Calculations on the intermediate in the aqueous cleavage of the Si-Si bond of Si(SiH3)F2-SiH3 (a cluster model of silicon) by HF (4 further explicit waters, etchant at 1 mol/L, associative path; at this point: adduct) with ωB97M-V/SMD//B3LYP-D4 yield a Si-Si Wiberg bond order (bond to the leaving group) of 0.93, an intrinsic atomic orbital partial charge on the central silicon atom of 1.20 e and a charge of the departing Si atom in the intrinsic atomic orbital basis of 0.32 e.
With r²SCAN, we obtain for an In atom (neighbours O at 2.09, 2.11, 2.17 and 2.19 Å; H at 2.03 Å; nearest metal Ga at 2.90 Å; 1.8 Å from the defect) at an O vacancy holding one H (charge 0; as H on metal; the missing O was bonded to 2 In and 1 Ga; nearest metals In at 1.8 Å, Ga at 1.9 Å, In at 2.4 Å, Ga at 3.2 Å and Ga at 3.3 Å) in non-crystalline In-Ga oxide of metal composition In:Ga = 1:2 (remark: a learned potential made the glass; it may ionize in a larger cell; this form is never the stable one in HSE06) a spin-up minus spin-down s-electron count in the atomic PAW sphere of 0.018 electrons, a spin-up minus spin-down p occupancy of the atom's PAW sphere of 0.021 electrons and a d-orbital spin population in the atom's PAW sphere of 0.013 electrons.
Calculations on an O atom (bonded to 2 Al at 1.80 to 1.82 Å and 1 Ti at 1.91 Å; 2.5 Å from the defect's centre; 1.8 Å into the amorphous Al2O3 from the electrode's outer plane) at an O vacancy (1.9 Å into the amorphous Al2O3 from the electrode's outer plane) in a stack of TiN(001)/a-Al$_{2}$O$_{3}$/TiN(001) MIM structure with 5.2 added oxygen atoms per nm² with LAK ΔSCF on r²SCAN geometries (remark: atoms' shifts narrowly missed their lab check; one small model of the interface; the stack has a lower, rebuilt form) yield a defect-induced shift in the O 1s binding energy of the same atom of 0.56 eV.
With HSE06, we obtain for a H interstitial defect in CdTe (cadmium telluride) (most favourable atomic arrangement for each defect charge) (remark: not checked against measurements) a CTL (+1/-1) referenced to the valence band edge, cell volume changed hydrostatically by -1.5% of 1.307 eV, a CTL (+1/-1) referenced to the valence band edge, cell volume changed hydrostatically by +1.5% of 1.389 eV, an E$_{v}$-referenced +1/-1 charge-state transition energy at -2% biaxial strain in the (001) plane, most favourable orientation of 1.256 eV, an E$_{v}$-referenced +1/-1 charge-state transition energy at +2% biaxial strain in the (001) plane, most favourable orientation of 1.299 eV, a CTL (+1/-1) from the valence band edge at -1% strain, [110] uniaxial loading, most favourable orientation of 1.294 eV and a CTL (+1/-1) from the valence band edge at +1% strain, [110] uniaxial loading, most favourable orientation of 1.334 eV.
Calculations on an N dangling bond (backed by three Ga) near the interface of Al$_{2}$O$_{3}$ on GaN(0001) (1.1 Å into the GaN from interface 2, the N face, (000-1), of GaN against Al2O3, total charge +1, reaction: among the atoms of N-H + H on an anion, a step that breaks N-H, Al-O, Al-O, Al-O and O-H and forms N-H, Al-O, O-Al, Al-O and O-H) with HISS (remark: one path at one site in one model; not checked against measurements) yield an E(initial) − E(neutral DB) − E(H$_{2}$, gas) − E(hole at GaN VBM) of -3.98 eV and a final-state energy relative to the isolated neutral dangling bond, gas-phase H$_{2}$ and a hole at the GaN VBM of -4.25 eV.
Calculations on a bilayer of α-In2Se3-type Ga2Se3 (fourfold side up) on α-In2Se3-type Ga2Se3 (fourfold side down) sliding from AbBcA BcAaB to AbBcA CaBbC stacking (sites lettered from the bottom, anions in capitals) with r²SCAN+rVV10 (remark: not checked against measurements; rough, as the fitted sliding curve is poor; the shear stress is rough) yield a peak interlayer shear stress (out of AbBcA BcAaB stacking) of 341 MPa.
With r²SCAN+rVV10//rev-vdW-DF2, we obtain for the reaction Ti(Cp)* → Ti* + (Cp)* on N/Ti-terminated TiN(100) (remark: this method puts whole depositions too far uphill) a ΔE$_{rxn}$ (species adsorbed separately) of 2.02 eV.
With RPBE//rev-vdW-DF2, we obtain for Mo/N-terminated β-Mo$_{2}$N(001) with adsorbed MoO(H$_{2}$O)(NH) (remark: the same calculation in rev-vdW-DF2 missed its lab check) a formation energy taking Mo(s), NH$_{3}$(g), H$_{2}$O(g) and H$_{2}$(g) as the reference states of -1.04 eV.
Calculations on a free-standing 0.55 nm diameter [10-10] nanowire of Os (P63/mmc) (8 atoms per repeat) with PBEsol on rescaled r²SCAN geometries (remark: functionals differ widely on its moments; its moments gain little, and may vanish with more k-points) yield a N(E$_{F}$) of 1.00 states/(eV atom).
Calculations on the gas-phase dissociation NbO(OH)2⁻ → NbO(OH) + OH⁻ with ωB97M-V//ωB97X-D3(BJ) (remark: not checked against measurements) yield an E$_{diss}$ at 0 K of 4.59 eV.
Calculations on pseudomorphic Al on Fe(100) with rev-vdW-DF2 (remark: the same calculation in r2SCAN+rVV10 missed its lab check on wetting) yield a wetting energy per atom for monolayer 1 (relative to unstrained bulk metal, negative if wetting is favorable) of -1.18 eV, a formation energy per atom of monolayer 2 relative to the unstrained bulk metal of -0.01 eV, a formation energy per atom of monolayer 3 relative to the unstrained bulk metal of 0.01 eV, a formation energy of the first monolayer per unit area, from the bulk metal and the bare substrate of -2.39 J/m^2, a −E$_{ads}$ per atom for the first monolayer, relative to free atoms (positive = bound) of 4.53 eV and a subsurface burial energy of the first monolayer, per atom (negative if burial is favored) of 0.63 eV.
With ωB97M-V//ωB97X-D3(BJ), we obtain for the gas-phase dissociation InCl2(OSiMe3)⁺ → InCl(OSiMe3) + Cl⁺ (remark: not checked against measurements) an E$_{diss}$ at 0 K of 7.65 eV.
With r²SCAN+rVV10, we obtain for a gain peak (mostly the antisymmetric C-H stretch of CH3 bonded to C) in the infrared difference spectrum (after less before, reacting groups only, field normal to the surface, 20 cm-1 line width) of the step Ge-H* + Hf(NEtMe)4 → Ge-Hf(NEtMe)3* + HNEtMe on H/Ge(100)-(2×1) at 1 ML coverage (one H on each dimerized Ge) (in-plane cell area of 1.3 nm²) (remark: not checked against measurements; this method's intensities are noisy on Si and Ge, and weak ones by twofold or more; the product may have lower forms) an infrared intensity per cell of a single line as high as the gain peak of 34 km/mol.
Calculations on anti-ThCr2Si2-type La$_{2}$BiO$_{2}$ (structure optimized with r2SCAN) with PBEsol + Boltzmann transport with a constant mean free path (remark: not checked against measurements) yield a relative resistivity change in a transverse magnetic field (orbital effect, averaged over three axes, B times mean free path of 100 T nm) of 0.63 %, a relative resistivity change in a transverse magnetic field (orbital effect, averaged over three axes, B times mean free path of 1000 T nm) of 23 %, a longitudinal orbital MR ratio [ρ(B) − ρ(0)]/ρ(0) at Bℓ = 100 T nm, three-axis mean of 0.26 % and a longitudinal orbital MR ratio [ρ(B) − ρ(0)]/ρ(0) at Bℓ = 1000 T nm, three-axis mean of 5.5 %.
Calculations on a surface Al atom (bonded to 5 O; 1.5 Å below the adsorbate-free surface's top heavy atom; one of 2 alike) beside reacted SiHCl3 (split into Cl2HSi (on Al and O) and Cl (on Al)) on clean α-Al$_{2}$O$_{3}$(0001) (surface coverage 0.73 nm⁻²) with PBEsol ΔSCF on r²SCAN+rVV10 geometries (remark: its lab check passed, but had no case like this; other products may be lower) yield an aluminum 2p3/2 core-electron binding energy shift (ΔCEBE) from the same level in the substrate of 0.22 eV.
With rev-vdW-DF2, we obtain for SiI$_{2}$CH$_{3}$* → CH$_{3}$* + SiI$_{2}$* on TiSi(210) (Si-term., b < c < a) (remark: not checked against measurements; a bond is so stretched that an adsorbate may be little more than its pieces) a ΔE$_{rxn}$ (species adsorbed separately) of 0.50 eV.
Calculations on a surface Zr atom (bonded to 6 O, and to F of the adsorbate; 1.3 Å below the adsorbate-free surface's top heavy atom; one of 2 alike) beside reacted SiF4 (split into F3Si (on O and Zr) and F (on Zr)) on pristine monoclinic ZrO$_{2}$(-111) (surface coverage 0.75 nm⁻²) with r²SCAN on r²SCAN+rVV10 geometries (remark: other products may be lower) yield a net Bader charge of the zirconium atom in the ground state of 2.67 e, a net Bader charge of the core-ionized zirconium atom, core-hole charge included of 2.73 e and a spread of initial-state Zr 3d5/2 binding-energy shifts over like sites (maximum minus minimum) of 0.19 eV.
Calculations on the etch step (*Ge)2(*SiCl)SiCl + Cl(g) → (*Ge)2SiCl2 + *SiCl• (Cl• breaking the Si-Si dimer bond; Ge in place of two of the site's Si neighbours) on Si(100)-(2×1), with one Cl on each dimer atom (1.18 nm² cell) with rev-vdW-DF2//r²SCAN+rVV10 (remark: r2SCAN+rVV10 missed its lab check on barriers; its electronic state is in doubt; other bonds change too; semilocal DFT tends to lower or remove radicals' barriers; the etchant has already bound at the start; the path was followed in a higher electronic state; the saddle covers only part of the step; the saddle may be that of another motion) yield an activation barrier in the reverse direction of 0.23 eV.
With CCSD(T)//ωB97X-D3(BJ), we obtain for gaseous GaEt3 (name: triethylgallium (TEGa)) (remark: not checked against measurements; the ion is at best metastable) an adiabatic electron affinity (AEA) of 0.01 eV and an anion vertical electron detachment energy (VEDE) of 0.74 eV.
With LDA on r²SCAN geometries, we obtain for slip by [001] on (010) in PtGe (platinum monogermanide) (Pnma) (1.86 Å gap between the atomic planes sheared past each other, unit cell with b < a < c) (remark: not checked against measurements) an unstable stacking fault energy γ$_{usf}$ with relaxation only normal to the slip plane of 1512 mJ/m².
With RPBE//rev-vdW-DF2, we obtain for the reaction star-C4* → CCC* + C* on Ni-terminated δ-Ni2Si(100) (axes b < a < c) (star-C4: three bare carbon atoms around a fourth) (remark: the surface itself rearranges) a forward activation barrier from the adsorbed reactant of 0.85 eV.
Calculations on the initial uptake of MoCl5 after the inhibitor acetylacetone (enol) (100 Pa; a full layer wherever it stays) on amorphous Si3N4 with 4.3 NH2 and 4.3 NH per nm² versus amorphous SiO2 with 4.1 OH per nm² (precursor at 10 Pa) with transition-state theory on r²SCAN+rVV10 (no better than guessing on published processes) (remark: this method missed its lab check on sticking probabilities; first steps on ideal surfaces, not a film's selectivity; one patch of a glass that a learned potential made; the slab has a lower form; this approach missed its lab check on selectivity; uptake on Si3N4 may be too high; uptake on SiO2 may be too low) yield a log10 of the uptake rate ratio of Si$_{3}$N$_{4}$ to SiO$_{2}$ at 250 °C of 1.0 and a log10 of the uptake rate ratio of Si$_{3}$N$_{4}$ to SiO$_{2}$ at 400 °C of 1.7.
Calculations on an intermediate of the gas-phase ligand exchange Ir(acac)(cod) + AlH3 → IrH(cod) + AlH2(acac) (singlet, with both the old and the new bonds; acac: acetylacetonate, cod: 1,5-cyclooctadiene) with PBE0-D3(BJ)//ωB97X-D3(BJ) (remark: not checked against measurements) yield a H$_{rel}$ (298 K, separated reactants as zero) of -174.4 kJ mol⁻¹.
With PBE0-D3(BJ)/SMD//B3LYP-D4 with 12 explicit outer waters, we obtain for the ionization of [Pb(C$_{3}$H$_{4}$N$_{2}$)(H$_{2}$O)$_{3}$]²⁺ in water to H⁺ and the conjugate base [Pb(C$_{3}$H$_{4}$N$_{2}$)(OH)(H$_{2}$O)$_{2}$]⁺ (ligand, in any protonation state: imidazole) (remark: the same calculation in ωB97M-V/SMD missed its lab check; the method's mean absolute error on like measurements is 2.2 log units) a negative base-10 logarithm of the acid dissociation constant at 25 °C of 6.3.